First-principles data

[CCSD(T)//ωB97X-D3(BJ)] dipolar dissociation (DD) channel e⁻ + RhCl(CO)3 → Cl⁻ + [Rh(CO)3]⁺ + e⁻ (gas phase) (remark: not checked against measurements): thermodynamic energy threshold E_thr at 0 K = 7.59 eV
[r2SCAN] corundum (Al2O3), (Cu_i + Ga_Al) complex, in the q = +1 charge state (remark: such values missed their lab check): average change in oxygen 1s binding energy from its perfect-crystal value for 3 atoms 1.7 Å from the defect center (initial-state approximation) = 0.55 eV, average change in oxygen 1s binding energy from its perfect-crystal value for 3 atoms 2.1 Å from the defect center (initial-state approximation) = 0.74 eV, average change in oxygen 1s binding energy from its perfect-crystal value for 3 atoms 3.5 Å from the defect center (initial-state approximation) = 0.66 eV, average change in oxygen 1s binding energy from its perfect-crystal value for 3 atoms 3.9 Å from the defect center (initial-state approximation) = 0.74 eV
[PBEsol on HSE06 geometries] cubic InP (space group F-43m, No. 216), Na_In, charge -1, spin 1/2, about C3v symmetry, nucleus: P with 4 In at 2.56 Å, 3.86 Å from the atom with the most spin, mean of 3 alike: ∫(ρ↑ − ρ↓) dV over the atom's Voronoi cell = 0.049 electrons
[harmonic transition-state theory on optB88-vdW//rev-vdW-DF2] reaction Mo((CH3)3CNH2)((CH3)3CN)(NH)* → Mo((CH3)3CN)(NH)* + (CH3)3CNH2* on Mo/N-terminated β-Mo2N(001) (remark: the same calculation in rev-vdW-DF2 missed its lab check on barriers; the program warned about an electronic state): log₁₀(k_−1/s⁻¹), reverse step, per site with θ = 1 for each reacting adsorbate, T = 300 °C = 4.5